Cs2P2SO5 in Imm2 by DFT-PBEsol => atomic volume 23.4 A^3/atom
NbW4Mo in C2/m by DFT-HSE06 => minimum optical phonon frequency ω_min at the Γ point (imaginary modes negative) 155.8 cm-1